Calculated properties

Calculations on Ru(CH2CHCHCH2)(PhEt) adsorbed on Ru(0001) precovered with 7.5 H per nm² (1.59 nm² cell, PhEt: ethylbenzene) with rev-vdW-DF2 (remark: this method missed its lab check on clean surfaces; a bond is so stretched that an adsorbate may be little more than its pieces) yield a shift in adsorption energy vs. the clean surface (positive if weaker) of 0.31 eV. Calculations on Mo(N(CH3)2)4/Mo(110) with 14.3 nm⁻² of preadsorbed Zn (cell cross-section 1.75 nm^2) with RPBE//rev-vdW-DF2 (remark: the same calculation in rev-vdW-DF2 missed its lab check on clean surfaces; an adsorbed state may be short-lived; it binds differently on the clean surface) yield a shift in adsorption energy vs. the clean surface (positive if weaker) of 0.35 eV. Calculations on atomic Al adsorbed on Al-terminated RuAl(100) precovered with 14.9 Al per nm² (cell cross-section 1.61 nm^2) with rev-vdW-DF2 (remark: this method missed its lab check on clean surfaces; the layer is metastable; the clean surface's cell may differ in width) yield a shift in adsorption energy vs. the clean surface (positive if weaker) of -0.79 eV. Calculations on NO on Rh(111) at an initial Cp coverage of 1.9 nm⁻² (cell cross-section 1.57 nm^2) with RPBE//rev-vdW-DF2 (remark: the same calculation in rev-vdW-DF2 missed its lab check on clean surfaces; the clean surface's cell may differ in width) yield a shift in adsorption energy vs. the clean surface (positive if weaker) of -0.01 eV. With optB88-vdW//rev-vdW-DF2, we obtain for PF3 on δ-Ni2Si(100) in the b < a < c setting, Ni-terminated, precovered with SiCl (8.6 nm⁻²) (cell cross-section 1.05 nm^2) (remark: the same calculation in rev-vdW-DF2 missed its lab check on clean surfaces; the layer rearranges into a lower form than its reference; it binds differently on the clean surface) a shift in adsorption energy vs. the clean surface (positive if weaker) of 1.39 eV. Calculations on AlCl3 adsorbed on the mixed aluminum/cobalt-terminated (110) face of CoAl already covered with 3.3 PF3 species per square nanometer (cell cross-section 0.91 nm^2) with RPBE//rev-vdW-DF2 (remark: the same calculation in rev-vdW-DF2 missed its lab check on clean surfaces; an adsorbed state may be short-lived; it may split as it lands) yield a shift in adsorption energy vs. the clean surface (positive if weaker) of 0.73 eV. Calculations on Ir(CO)3 on Ir(111) with 6.2 preadsorbed CH3C per nm² (cell cross-section 1.61 nm^2) with rev-vdW-DF2 (remark: this method missed its lab check on clean surfaces; the clean surface's cell may differ in width) yield a shift in adsorption energy vs. the clean surface (positive if weaker) of 0.71 eV. Calculations on SiH2Cl2 adsorbed on the Si-precovered (13.7 nm⁻²), Co/Si-terminated (100) surface of CoSi (cell cross-section 1.17 nm^2) with optB88-vdW//rev-vdW-DF2 (remark: the same calculation in rev-vdW-DF2 missed its lab check on clean surfaces; an adsorbed state may be short-lived; it may split as it lands; it binds differently on the clean surface) yield a shift in adsorption energy vs. the clean surface (positive if weaker) of 1.10 eV. Calculations on MoF6* on Mo3Si(110) (Si-terminated) with 17.7 Mo per nm² pre-adsorbed (cell cross-section 1.35 nm^2) with RPBE//rev-vdW-DF2 (remark: the same calculation in rev-vdW-DF2 missed its lab check on clean surfaces; it may split as it lands; it binds differently on the clean surface) yield a shift in adsorption energy vs. the clean surface (positive if weaker) of -2.80 eV. Calculations on Si2Cl6* on iPr-amd-precovered Si-terminated CoSi2(111) (1.3 iPr-amd per nm²) (1.49 nm² cell, iPr-amd: N,N'-diisopropylacetamidinate) with optB88-vdW//rev-vdW-DF2 (remark: the same calculation in rev-vdW-DF2 missed its lab check on clean surfaces; the clean surface's cell may differ in width) yield a shift in adsorption energy vs. the clean surface (positive if weaker) of -0.10 eV. Calculations on Cu(acac)2 adsorbed on Al-terminated θ-CuAl2(001) precovered with 3.8 CH3 per nm² (1.83 nm² cell, acac: acetylacetonate) with r²SCAN+rVV10//rev-vdW-DF2 (remark: the same calculation in rev-vdW-DF2 missed its lab check on clean surfaces; the surface itself rearranges; an adsorbed state may be short-lived; it may split as it lands; the search may have missed a lower arrangement of the layer; the clean surface was searched harder than the layer) yield a shift in adsorption energy vs. the clean surface (positive if weaker) of -0.15 eV. Calculations on atomic H adsorbed on Al/Ni-terminated NiAl(110) precovered with 2.4 acac per nm² (1.64 nm² cell, acac: acetylacetonate) with r²SCAN+rVV10//rev-vdW-DF2 (remark: the same calculation in rev-vdW-DF2 missed its lab check on clean surfaces; the layer rearranges into a lower form than its reference; the clean surface's cell may differ in width) yield a shift in adsorption energy vs. the clean surface (positive if weaker) of -0.11 eV. With r²SCAN+rVV10//rev-vdW-DF2, we obtain for AlI3 on the N(CH3)2-modified Al3Ti(110) slab (aluminum termination, initial N(CH3)2 surface density 3.6 per nm²) (cell cross-section 1.4 nm^2) (remark: the same calculation in rev-vdW-DF2 missed its lab check on clean surfaces; the layer rearranges into a higher form than its reference, and a lower one may exist; an adsorbed state may be short-lived; it may split as it lands) a shift in adsorption energy vs. the clean surface (positive if weaker) of 0.88 eV. Calculations on MoOCl4 on Si-terminated tetragonal MoSi2(112) with 5.6 preadsorbed I atoms per nm² (cell cross-section 1.24 nm^2) with r²SCAN+rVV10//rev-vdW-DF2 (remark: the same calculation in rev-vdW-DF2 missed its lab check on clean surfaces; the surface itself rearranges; the layer rearranges into a higher form than its reference, and a lower one may exist; it may split as it lands; the search may have missed a lower arrangement of the layer; it binds differently on the clean surface) yield a shift in adsorption energy vs. the clean surface (positive if weaker) of 1.34 eV. Calculations on SiHCl2 adsorbed on Si-terminated tetragonal WSi2(112) precovered with 4.0 N(CH3)2 per nm² (1.24 nm² cell) with rev-vdW-DF2 (remark: this method missed its lab check on clean surfaces; an adsorbed state may be short-lived) yield a shift in adsorption energy vs. the clean surface (positive if weaker) of 0.63 eV. Calculations on NbBr5* on NbSi2(10-12) (Si-terminated) with 6.5 Br per nm² pre-adsorbed (cell cross-section 1.53 nm^2) with rev-vdW-DF2 (remark: this method missed its lab check on clean surfaces; the surface itself rearranges; an adsorbed state may be short-lived; it may split as it lands; it binds differently on the clean surface) yield a shift in adsorption energy vs. the clean surface (positive if weaker) of 2.34 eV.